With rVV10, we obtain for a freestanding sheet of ordered HfVS₂Te₀.₅Se₁.₅ a theoretical band gap of 0.0 eV.

Calculations on the (100) surface of MnFe2Ni3 (C2/m) (14.9 Å film) with SOGGA yield a theoretical band gap of 0.0 eV.

With HSE03, we obtain for a (101̄0) slab of Sc₆MnAs₂ (thickness t ≈ 12 Å (ordered-cell indices), Hf substitution at the outermost Sc sites) a theoretical band gap of 0.0 eV.

Calculations on the (110) surface plane of cubic ScAuZnIn (F4̄3m, #216) (slab thickness = 11.7 Å) with HISS+SOC yield a theoretical band gap of 0.0 eV.

Calculations on KTcO3 (P21/m) with HSE yield a theoretical band gap of 2.5 eV.

With HSE, we obtain for triclinic RuCo₄Ag₃ (P1, #1) a theoretical band gap of 0.0 eV.

Calculations on a (110) slab of MgAuSb (thickness t ≈ 11 Å (ordered-cell indices), Zn substitution at the outermost Mg sites) with HSE yield a theoretical band gap of 0.0 eV.

With HSEsol, we obtain for the (001) surface of Y2PdGe (P21/m) (14.5 Å film) a theoretical band gap of 0.0 eV.

With DFT-LDA, we obtain for the (112̄0) surface plane of hexagonal Ta₂NbVN₄ (P6̄m2, #187) (slab thickness = 4.3 Å) a theoretical band gap of 0.0 eV.

Calculations on tetragonal Sc₄WRu₅ (P4/mmm, #123) with HSE yield a theoretical band gap of 0.0 eV.

With HISS, we obtain for the (101̄0) surface plane of hexagonal Zr₂NiZn₃ (P6₃/mmc, #194) (slab thickness = 8.8 Å) a theoretical band gap of 0.0 eV.

Calculations on cubic Ti₃Mo₅ (Im3̄m, #229) with SCAN+rVV10 yield a theoretical band gap of 0.0 eV.

With GGA-PBEsol, we obtain for LiGaSeS (I212121) a theoretical band gap of 2.5 eV.

Calculations on Sr3Lu4O9 (R32) with DD-r²SCANH yield a theoretical band gap of 5.7 eV.

With GGA-PBEsol, we obtain for a (110) slab of Y₅PdTe₄ (thickness t ≈ 13 Å (ordered-cell indices), Se substitution at the outermost Te sites) a theoretical band gap of 0.0 eV.

With GGA-PBEsol, we obtain for orthorhombic ordered Zr₂ZnIn₀.₅Ga₀.₅ (Cmmm, #65) a theoretical band gap of 0.0 eV.

With HSE, we obtain for the (110) surface of Sr3Au2Sn (P4/mmm) (5.4 Å film) a theoretical band gap of 0.0 eV.

With HSE, we obtain for a (001) slab of In₆GaBi₂ (thickness t ≈ 8 Å (ordered-cell indices), Mg substitution at the outermost In sites) a theoretical band gap of 0.0 eV.

With HSE, we obtain for triclinic VGa₂Al₈ (P1̄, #2) a theoretical band gap of 0.0 eV.

With HISS+SOC, we obtain for the (112̄0) surface plane of monoclinic HgP₂ (Cm, #8) (slab thickness = 8.3 Å) a theoretical band gap of 0.0 eV.

Calculations on the (010) surface of HfZr2MoC4 (C2/m) (8.1 Å film) with HSE yield a theoretical band gap of 0.0 eV.

Calculations on the (010) surface plane of monoclinic La₂CoAg (P2₁/m, #11) (slab thickness = 6.7 Å) with r²SCAN yield a theoretical band gap of 0.0 eV.

Calculations on the (100) surface plane of tetragonal CaRuCoSi₂ (I4̄m2, #119) (slab thickness = 12.0 Å) with BLYP yield a theoretical band gap of 0.0 eV.

Calculations on rhombohedral Ti₄Ru (R3̄m, #166) with TM yield a theoretical band gap of 0.0 eV.